In2 P4 Sr3 in Pnnm, vanadium substitutional on indium
functional: r²SCAN+rVV10 with HSE06 band edges
transition level ε(2+/+) measured from the VBM: 0.17 eV
transition level ε(2+/+) measured down from the CBM: 1.16 eV
transition level ε(+/0) measured from the VBM: 0.60 eV
transition level ε(+/0) measured down from the CBM: 0.73 eV
transition level ε(0/-) measured from the VBM: 1.32 eV
transition level ε(0/-) measured down from the CBM: 0.01 eV

Ag2 Cd1 Ge1 Se2 Te2 in C2, Li_Cd center
functional: r²SCAN+rVV10 with HSE06 band edges
transition level ε(0/-) measured from the VBM: 0.05 eV
transition level ε(0/-) measured down from the CBM: 0.74 eV